DFT results

MGGAC gives Ca3SbCl3 in Pm-3m a mh* (harmonic average over directions) of 0.469 m0.

HISS gives Cu2Al2Te3Se in C2 a mh* (harmonic average over directions) of 0.356 m0 and an ω_max(Γ) of the simulation cell of 353.7 1/cm.

r²SCAN predicts that ordered IrPTe₀.₇₅S₀.₂₅ in R3, No. 146 has a mh* (harmonic average over directions) of 0.390 m0, an ω_max(Γ) of the simulation cell of 403.2 1/cm and a formation energy referenced to the P213 phases of IrPTe and IrPS of 63.25 meV per atom.

PBEsol predicts that Sr₄HfGe₃O₁₂ in P1̄, No. 2 (remark: doubtful) has a mh* (harmonic average over directions) of 1.246 m0.

TASK gives RbMgSb in P4/nmm, No. 129 (remark: doubtful) a mh* (harmonic average over directions) of 0.620 m0.

r²SCAN predicts that Ag₃NbS₄ in I4̄3m, No. 217 has a mh* (harmonic average over directions) of 1.018 m0.

r²SCAN predicts that RbLiMgS₂ in I4̄m2, No. 119 has a mh* (harmonic average over directions) of 1.331 m0.

PBEsol gives RbKLi2Se2 in P4mm a mh* (harmonic average over directions) of 0.901 m0, a shear modulus (VRH average) of 14.85 GPa, an isotropic Young's modulus in the Voigt–Reuss–Hill (VRH) scheme of 37.09 GPa, an elastic stiffness constant C11 of 50.14 GPa and an elastic stiffness constant C12 of 10.50 GPa.

PBEsol gives Sr₂AlVO₆ in Fm3̄m, No. 225 (remark: doubtful) a mh* (harmonic average over directions) of 1.088 m0.

PBEsol predicts that Ba4SnSiO8 in Pm has a mh* (harmonic average over directions) of 4.260 m0.

r²SCAN gives RbAuSeSO₈ in P1, No. 1 a mh* (harmonic average over directions) of 2.737 m0, an ω_max(Γ) of the simulation cell of 1298 1/cm and a formation energy referenced to the P1̄ phases of RbAuS₂O₈ and RbAuSe₂O₈ of 1.696 meV per atom.

SCAN+rVV10 predicts that TlGaO₂Cl₂ in C2/c, No. 15 (remark: doubtful) has a mh* (harmonic average over directions) of 1.871 m0.

rev-vdW-DF2 predicts that Sn₆AsP₅ in Cm, No. 8 (remark: doubtful: the gap is so narrow that the bands may be inverted) has a mh* (harmonic average over directions) of 0.217 m0.

mBJ predicts that VNO in P2₁/c, No. 14 has a mh* (harmonic average over directions) of 0.946 m0.

AM05 predicts that PbMgSnS₃ in Imm2, No. 44 has a mh* (harmonic average over directions) of 0.318 m0.

PBEsol predicts that GaSb₂O₄Br in P4/mmm, No. 123 has a mh* (harmonic average over directions) of 0.655 m0 and a median of the optical transition energies of 5.375 eV.